Task: estimate the spin-polarized r2SCAN+rVV10 on geometries relaxed without spin result for a shorted capacitor of tetragonal (P4mm) PbZr0.5Ti0.5O3 (001) between NiO2-ended LaNiO3(001) electrodes (17 cation planes thick, ending in PbO, ordered alloy, cubic perovskite LaNiO3 strained to fit the film, abrupt single-domain model) (remark: the same calculation in HSE06 missed its lab check; the electrode is strained by up to 5.1%; sensitive to spin; carriers spilled into the film in r2SCAN+rVV10, so barriers and fields reflect a pinned band edge, not the interface).
Answer: electron barrier (interface that the polarization points away from) 3.09 eV, electron barrier (interface that the polarization points toward) 1.87 eV, hole barrier (interface that the polarization points away from) -0.27 eV and hole barrier (interface that the polarization points toward) 0.95 eV

Q: What does HSE06 band edges on the r2SCAN+rVV10 line-up give for (001)-oriented polar orthorhombic Hf0.5Zr0.5O2 (space group Pca2_1) between short-circuited (110)-oriented molybdenum electrodes (8 cation planes thick, ordered alloy, bcc Mo strained to fit the film, abrupt single-domain model, polarization counted from cubic fluorite, with 1 O added for each outermost cation at its top interface, polarized away from the top interface) (remark: this method missed its lab check)?
A: The electron barrier (interface that the polarization points away from) is 2.37 eV, the electron barrier (interface that the polarization points toward) is 1.81 eV, the hole barrier (interface that the polarization points away from) is 3.38 eV and the hole barrier (interface that the polarization points toward) is 3.94 eV.

Task: estimate the PBEsol with a finer k-mesh on r2SCAN+rVV10 geometries result for an orthorhombic (Pca2_1) ZrO2(001) ferroelectric capacitor with V-terminated VN(111) electrodes at zero bias (d = 8 cation planes, B1-phase VN strained to be commensurate with the film, one domain, abrupt junctions, P referred to the cubic fluorite parent phase) (remark: the same calculation in HSE06 missed its lab check; the electrode is strained by up to 5.0%).
Answer: electron barrier (interface that the polarization points away from) 0.98 eV, electron barrier (interface that the polarization points toward) 1.18 eV, hole barrier (interface that the polarization points away from) 2.88 eV and hole barrier (interface that the polarization points toward) 2.68 eV

Q: What does RPBE on r2SCAN+rVV10 geometries give for ferroelectric orthorhombic (Pca2_1) ZrO2(111) sandwiched between short-circuited Mo(111) electrodes (film thickness 6 cation planes, BCC Mo electrodes strained to the film, sharp interfaces, single domain, cubic fluorite reference for P) (remark: the same calculation in HSE06 missed its lab check; the electrode is strained by up to 6.8%)?
A: The electron barrier (interface that the polarization points away from) is 0.65 eV, the electron barrier (interface that the polarization points toward) is 0.95 eV, the hole barrier (interface that the polarization points away from) is 3.29 eV and the hole barrier (interface that the polarization points toward) is 2.99 eV.

Q: What does r2SCAN+rVV10 give for a short-circuited TaN(111)/GaN(0001)/TaN(111) capacitor with a wurtzite film and Ta-terminated electrodes (8 cation planes across the film, misfit taken up by straining the rock-salt TaN, single-domain configuration) (remark: the same calculation in HSE06 missed its lab check; an interface reacted; a band edge is near the Fermi level in r2SCAN+rVV10, so carriers may spill into the film; in GaN, electron barriers came out too high and hole barriers too low)?
A: The electron barrier (interface that the polarization points away from) is 0.54 eV, the electron barrier (interface that the polarization points toward) is 0.11 eV, the hole barrier (interface that the polarization points away from) is 1.80 eV and the hole barrier (interface that the polarization points toward) is 2.23 eV.

Q: What does TASK on r2SCAN+rVV10 geometries give for a tetragonal P4mm BaTiO3(001) ferroelectric capacitor with Pt(001) electrodes under short-circuit boundary conditions (BaO-terminated film of 17 cation planes under -1% biaxial strain, fcc Pt electrodes coherently strained to the film, sharp interfaces, monodomain) (remark: the same calculation in HSE06 missed its lab check)?
A: The electron barrier (interface that the polarization points away from) is 0.65 eV, the electron barrier (interface that the polarization points toward) is 1.16 eV, the hole barrier (interface that the polarization points away from) is 2.01 eV and the hole barrier (interface that the polarization points toward) is 1.51 eV.

Q: What does HSE06 band edges on the r2SCAN+rVV10 line-up give for a short-circuited NiSi2(111)/Al0.75Y0.25N(0001)/NiSi2(111) capacitor with a wurtzite film and Si-terminated electrodes (8 cation planes thick, ordered alloy with zigzag chains of the rarer cation, fluorite-type NiSi2 strained to fit the film, abrupt single-domain model) (remark: this method missed its lab check)?
A: The electron barrier (interface that the polarization points away from) is 1.65 eV, the electron barrier (interface that the polarization points toward) is 1.29 eV, the hole barrier (interface that the polarization points away from) is 2.37 eV and the hole barrier (interface that the polarization points toward) is 2.73 eV.

Q: What does TASK on r2SCAN+rVV10 geometries give for the MoSi2(110)/w-AlN(0001)/MoSi2(110) heterostructure under short-circuit boundary conditions (8 cation planes thick, tetragonal MoSi2 strained to fit the film, abrupt single-domain model) (remark: the same calculation in HSE06 missed its lab check; an electrode reconstructed)?
A: The electron barrier (interface that the polarization points away from) is 3.61 eV, the electron barrier (interface that the polarization points toward) is 3.51 eV, the hole barrier (interface that the polarization points away from) is 2.40 eV and the hole barrier (interface that the polarization points toward) is 2.49 eV.

Task: estimate the r2SCAN+rVV10 result for a shorted capacitor of polar (Pca21) Hf0.5Zr0.5O2 (001) between W(110) electrodes (8 cation planes thick, ordered alloy, bcc W strained to fit the film, abrupt single-domain model, polarization counted from cubic fluorite, with Ti in place of all the outermost cations at its top interface, polarized toward the top interface) (remark: the same calculation in HSE06 missed its lab check).
Answer: electron barrier (interface that the polarization points away from) 1.68 eV, electron barrier (interface that the polarization points toward) 1.98 eV, hole barrier (interface that the polarization points away from) 2.94 eV and hole barrier (interface that the polarization points toward) 2.65 eV

Q: What does HSE06 band edges on the r2SCAN+rVV10 line-up give for a P4mm BaTiO3(001) ferroelectric capacitor with RuO2-terminated SrRuO3(001) top and bottom electrodes in short circuit (17 cation planes thick, ending in BaO, cubic perovskite SrRuO3 strained to fit the film, abrupt single-domain model, with Pb in place of all the outermost cations at its top interface, polarized toward the top interface) (remark: this method missed its lab check; sensitive to spin)?
A: The electron barrier (interface that the polarization points away from) is 1.48 eV, the electron barrier (interface that the polarization points toward) is 0.75 eV, the hole barrier (interface that the polarization points away from) is 1.83 eV and the hole barrier (interface that the polarization points toward) is 2.57 eV.

Task: estimate the PBEsol on r2SCAN+rVV10 geometries result for a shorted capacitor of polar (Pca21) Hf0.5Zr0.5O2 (111) between N-ended VN(111) electrodes (6 cation planes thick, ordered alloy, rock-salt VN strained to fit the film, abrupt single-domain model, polarization counted from cubic fluorite) (remark: the same calculation in HSE06 missed its lab check; the electrode is strained by up to 6.9%; an electrode reconstructed).
Answer: electron barrier (interface that the polarization points away from) 1.40 eV, electron barrier (interface that the polarization points toward) 1.29 eV, hole barrier (interface that the polarization points away from) 2.61 eV and hole barrier (interface that the polarization points toward) 2.72 eV

Task: estimate the RPBE on r2SCAN+rVV10 geometries result for (111)-oriented polar orthorhombic Hf0.5Zr0.5O2 (space group Pca2_1) between short-circuited (0001)-oriented ruthenium electrodes (10-cation-layer ordered-alloy film, hcp Ru coherently strained to it, single domain, atomically abrupt interfaces, cubic fluorite as the polarization reference) (remark: the same calculation in HSE06 missed its lab check).
Answer: electron barrier (interface that the polarization points away from) 1.63 eV, electron barrier (interface that the polarization points toward) 1.84 eV, hole barrier (interface that the polarization points away from) 2.50 eV and hole barrier (interface that the polarization points toward) 2.30 eV

Q: What does HSE06 band edges on the r2SCAN+rVV10 line-up give for the Ir(111)/wz-AlN(0001)/Ir(111) heterostructure under short-circuit conditions (8-cation-layer film, fcc Ir electrodes strained to the film's lattice, monodomain, sharp interfaces) (remark: this method missed its lab check)?
A: The electron barrier (interface that the polarization points away from) is 3.33 eV, the electron barrier (interface that the polarization points toward) is 3.53 eV, the hole barrier (interface that the polarization points away from) is 2.34 eV and the hole barrier (interface that the polarization points toward) is 2.15 eV.

Task: estimate the RPBE on r2SCAN+rVV10 geometries result for the Pt(111)/wz-Al0.67Sc0.33N(0001)/Pt(111) heterostructure under short-circuit conditions (8 cation planes thick, ordered alloy with zigzag chains of the rarer cation, fcc Pt strained to fit the film, abrupt single-domain model, with 1/3 N removed for each outermost cation at its top interface, polarized away from the top interface) (remark: the same calculation in HSE06 missed its lab check).
Answer: electron barrier (interface that the polarization points away from) 1.45 eV, electron barrier (interface that the polarization points toward) 1.99 eV, hole barrier (interface that the polarization points away from) 1.57 eV and hole barrier (interface that the polarization points toward) 1.03 eV

Task: estimate the LDA on r2SCAN+rVV10 geometries result for a shorted capacitor of wurtzite Al0.67Sc0.33N (0001) on Pt(111) and under Ti-ended TiN(111) (8 cation planes thick, ordered alloy with zigzag chains of the rarer cation, fcc Pt and rock-salt TiN strained to fit the film, abrupt single-domain model, polarized away from the top interface) (remark: the same calculation in HSE06 missed its lab check; the top electrode is strained by up to 5.6%).
Answer: electron barrier (interface that the polarization points away from) 0.50 eV, electron barrier (interface that the polarization points toward) 1.87 eV, hole barrier (interface that the polarization points away from) 2.39 eV and hole barrier (interface that the polarization points toward) 1.01 eV

Task: estimate the HSE06 band edges on the r2SCAN+rVV10 line-up result for a capacitor stack at 0 V (film: wurtzite AlN (0001), both electrodes: Ru (0001)) (8 cation planes thick, hcp Ru strained to fit the film, abrupt single-domain model) (remark: this method missed its lab check; sensitive to the k-mesh).
Answer: electron barrier (interface that the polarization points away from) 3.13 eV, electron barrier (interface that the polarization points toward) 3.28 eV, hole barrier (interface that the polarization points away from) 2.54 eV and hole barrier (interface that the polarization points toward) 2.39 eV

Task: estimate the LDA on r2SCAN+rVV10 geometries result for a shorted capacitor of wurtzite Al0.67Sc0.33N (0001) between Mo(110) electrodes (10 cation planes thick, ordered alloy with zigzag chains of the rarer cation, bcc Mo strained to fit the film, abrupt single-domain model) (remark: the same calculation in HSE06 missed its lab check).
Answer: electron barrier (interface that the polarization points away from) 0.76 eV, electron barrier (interface that the polarization points toward) 1.12 eV, hole barrier (interface that the polarization points away from) 2.03 eV and hole barrier (interface that the polarization points toward) 1.68 eV

Task: estimate the TASK on r2SCAN+rVV10 geometries result for an orthorhombic (Pca2_1) Hf0.5Zr0.5O2(001) ferroelectric capacitor with Ti-terminated TiN(111) electrodes at zero bias (NaCl-type TiN strained onto a cation-ordered film of 8 cation planes, sharp-interface monodomain model, polarization relative to the cubic CaF₂-type structure) (remark: the same calculation in HSE06 missed its lab check; the film became distorted at an interface).
Answer: electron barrier (interface that the polarization points away from) 1.07 eV, electron barrier (interface that the polarization points toward) 0.63 eV, hole barrier (interface that the polarization points away from) 4.24 eV and hole barrier (interface that the polarization points toward) 4.68 eV

Task: estimate the PBEsol with a finer k-mesh on r2SCAN+rVV10 geometries result for a tetragonal P4mm PbTiO3(001) ferroelectric capacitor with Pt(001) electrodes under short-circuit boundary conditions (17 cation planes thick, ending in TiO2, fcc Pt strained to fit the film, abrupt single-domain model, with Sn in place of all the outermost cations at its top interface, polarized toward the top interface) (remark: the same calculation in HSE06 missed its lab check; carriers spilled into the film in r2SCAN+rVV10, so barriers and fields reflect a pinned band edge, not the interface).
Answer: electron barrier (interface that the polarization points away from) 1.00 eV, electron barrier (interface that the polarization points toward) 2.05 eV, hole barrier (interface that the polarization points away from) 0.74 eV and hole barrier (interface that the polarization points toward) -0.31 eV

Task: estimate the RPBE on r2SCAN+rVV10 geometries result for a Pca2_1 ZrO2(111) ferroelectric capacitor with Si-terminated CoSi2(111) electrodes under short-circuit boundary conditions (thickness = 6 cation planes, misfit strain applied to the fluorite-type CoSi2 electrodes, abrupt interfaces and a single domain assumed, polarization w.r.t. nonpolar cubic fluorite) (remark: the same calculation in HSE06 missed its lab check).
Answer: electron barrier (interface that the polarization points away from) 1.18 eV, electron barrier (interface that the polarization points toward) 1.28 eV, hole barrier (interface that the polarization points away from) 2.77 eV and hole barrier (interface that the polarization points toward) 2.68 eV

Task: estimate the PBEsol on r2SCAN+rVV10 geometries result for a tetragonal P4mm BaTiO3(001) ferroelectric capacitor with Ag(001) electrodes under short-circuit boundary conditions (ferroelectric thickness 16 cation layers, lower face TiO2, upper face BaO, fcc silver contacts strained to match it, ideally abrupt interfaces, one domain, P toward the top contact after switching on its own from the opposite direction) (remark: the same calculation in HSE06 missed its lab check; carriers spilled into the film in r2SCAN+rVV10, so barriers and fields reflect a pinned band edge, not the interface).
Answer: electron barrier (interface that the polarization points away from) -0.13 eV, electron barrier (interface that the polarization points toward) -0.10 eV, hole barrier (interface that the polarization points away from) 1.95 eV and hole barrier (interface that the polarization points toward) 1.92 eV

Q: What does RPBE on r2SCAN+rVV10 geometries give for a short-circuited TiN(111)/Al0.67Sc0.33N(0001)/TiN(111) capacitor with a wurtzite film and Ti-terminated electrodes (8 cation planes thick, ordered alloy with zigzag chains of the rarer cation, rock-salt TiN strained to fit the film, single domain, with 1/3 N added for each outermost cation at its top interface, polarized toward the top interface) (remark: the same calculation in HSE06 missed its lab check; the electrode is strained by up to 5.6%)?
A: The electron barrier (interface that the polarization points away from) is 0.57 eV, the electron barrier (interface that the polarization points toward) is 1.47 eV, the hole barrier (interface that the polarization points away from) is 2.45 eV and the hole barrier (interface that the polarization points toward) is 1.56 eV.

Q: What does LDA on r2SCAN+rVV10 geometries give for a tetragonal P4mm KNbO3(001) ferroelectric capacitor with Al(001) electrodes under short-circuit boundary conditions (17 cation planes thick, ending in KO, fcc Al strained to fit the film, abrupt single-domain model) (remark: the same calculation in HSE06 missed its lab check; an electrode reconstructed; sensitive to the k-mesh; carriers spilled into the film in r2SCAN+rVV10, so barriers and fields reflect a pinned band edge, not the interface)?
A: The electron barrier (interface that the polarization points away from) is -0.22 eV, the electron barrier (interface that the polarization points toward) is -0.44 eV, the hole barrier (interface that the polarization points away from) is 1.73 eV and the hole barrier (interface that the polarization points toward) is 1.96 eV.

Q: What does PBEsol with a finer k-mesh on r2SCAN+rVV10 geometries give for (001)-oriented polar orthorhombic Hf0.5Zr0.5O2 (space group Pca2_1) between short-circuited (110)-oriented platinum electrodes (monodomain ordered-alloy ferroelectric 8 cation layers thick, fcc Pt constrained to its in-plane lattice, abrupt interfaces, polarization with respect to Fm-3m fluorite) (remark: the same calculation in HSE06 missed its lab check; the electrode is strained by up to 5.7%; an electrode reconstructed)?
A: The electron barrier (interface that the polarization points away from) is 2.27 eV, the electron barrier (interface that the polarization points toward) is 2.73 eV, the hole barrier (interface that the polarization points away from) is 1.77 eV and the hole barrier (interface that the polarization points toward) is 1.31 eV.

Task: estimate the r2SCAN+rVV10 result for the RhAl(110)/w-GaN(0001)/RhAl(110) heterostructure under short-circuit boundary conditions (8 cation layers thick, CsCl-type RhAl strained to match the film, abrupt interfaces, single domain) (remark: the same calculation in HSE06 missed its lab check; the electrode is strained by up to 7.4%; in GaN, electron barriers came out too high and hole barriers too low).
Answer: electron barrier (interface that the polarization points away from) 0.57 eV, electron barrier (interface that the polarization points toward) 1.35 eV, hole barrier (interface that the polarization points away from) 1.73 eV and hole barrier (interface that the polarization points toward) 0.95 eV

Q: What does LDA on r2SCAN+rVV10 geometries give for (001)-oriented polar orthorhombic ZrO2 (space group Pca2_1) between short-circuited (0001)-oriented zirconium electrodes (8-cation-plane film, Zr (hcp) strained to match, abrupt contacts, single-domain state, P vs. cubic fluorite) (remark: the same calculation in HSE06 missed its lab check; the electrode is strained by up to 6.2%; an electrode reconstructed)?
A: The electron barrier (interface that the polarization points away from) is 0.39 eV, the electron barrier (interface that the polarization points toward) is 0.60 eV, the hole barrier (interface that the polarization points away from) is 3.37 eV and the hole barrier (interface that the polarization points toward) is 3.16 eV.

Q: What does LDA on r2SCAN+rVV10 geometries give for the V(001)/wz-Al0.67Sc0.33N(0001)/V(001) heterostructure under short-circuit conditions (8 cation planes thick, ordered alloy with zigzag chains of the rarer cation, bcc V strained to fit the film, single domain) (remark: the same calculation in HSE06 missed its lab check; the electrode is strained by up to 5.4%; an interface reacted; a band edge is near the Fermi level in r2SCAN+rVV10, so carriers may spill into the film)?
A: The electron barrier (interface that the polarization points away from) is 0.79 eV, the electron barrier (interface that the polarization points toward) is 0.06 eV, the hole barrier (interface that the polarization points away from) is 1.79 eV and the hole barrier (interface that the polarization points toward) is 2.52 eV.

Task: estimate the TASK on r2SCAN+rVV10 geometries result for a shorted capacitor of tetragonal (P42/nmc) HfO2 (100) between Ti-ended TiN(111) electrodes (8 cation planes thick, clamped to the polar phase's lattice, pseudocubic indices, fourfold axis in the plane along the polar phase's long axis, rock-salt TiN strained to fit the film, abrupt single-domain model) (remark: the same calculation in HSE06 missed its lab check).
Answer: electron barrier (mean of both interfaces) 1.10 eV and hole barrier (mean of both interfaces) 4.89 eV

Task: estimate the r2SCAN+rVV10 result for a shorted capacitor of wurtzite AlN (0001) between Ag(111) electrodes (8 cation planes thick, fcc Ag strained to fit the film, abrupt single-domain model) (remark: the same calculation in HSE06 missed its lab check; the electrode is strained by up to 5.3%; an electrode reconstructed).
Answer: electron barrier (interface that the polarization points away from) 3.84 eV, electron barrier (interface that the polarization points toward) 2.55 eV, hole barrier (interface that the polarization points away from) 1.06 eV and hole barrier (interface that the polarization points toward) 2.34 eV

Task: estimate the LDA on r2SCAN+rVV10 geometries result for a shorted capacitor of polar (Pca21) HfO2 (001) between Nb-ended NbN(111) electrodes (8 cation planes thick, rock-salt NbN strained to fit the film, abrupt single-domain model, polarization counted from cubic fluorite) (remark: the same calculation in HSE06 missed its lab check).
Answer: electron barrier (interface that the polarization points away from) 1.11 eV, electron barrier (interface that the polarization points toward) 1.72 eV, hole barrier (interface that the polarization points away from) 3.23 eV and hole barrier (interface that the polarization points toward) 2.62 eV

Q: What does PBEsol in Quantum ESPRESSO on r2SCAN+rVV10 geometries give for a shorted capacitor of wurtzite Al0.67Sc0.33N (0001) between N-ended TaN(111) electrodes (8 cation planes thick, ordered alloy with zigzag chains of the rarer cation, rock-salt TaN strained to fit the film, abrupt single-domain model) (remark: the same calculation in HSE06 missed its lab check; the electrode is strained by up to 5.4%; an electrode reconstructed)?
A: The electron barrier (interface that the polarization points away from) is 1.14 eV, the electron barrier (interface that the polarization points toward) is 1.07 eV, the hole barrier (interface that the polarization points away from) is 1.72 eV and the hole barrier (interface that the polarization points toward) is 1.79 eV.

Q: What does TASK on r2SCAN+rVV10 geometries give for ferroelectric orthorhombic (Pca2_1) ZrO2(111) sandwiched between short-circuited Pt(111) electrodes (6 cation layers thick, fcc Pt strained to match the film, abrupt interfaces, single domain, polarization referenced to cubic fluorite) (remark: the same calculation in HSE06 missed its lab check)?
A: The electron barrier (interface that the polarization points away from) is 2.70 eV, the electron barrier (interface that the polarization points toward) is 2.60 eV, the hole barrier (interface that the polarization points away from) is 2.38 eV and the hole barrier (interface that the polarization points toward) is 2.49 eV.